Simulation summary

At the rev-vdW-DF2//r2SCAN+rVV10 level, butanoic acid adsorbed on SiOCH model surface of methylated a-SiO2 (2.8 Si-CH3/nm², 1.4 OH/nm²) (1.45 nm² cell) (remark: not checked against measurements; one patch of a glass that a learned potential made; the slab may have a lower form) shows a non-dissociative adsorption energy (negative if bound) of -0.91 eV.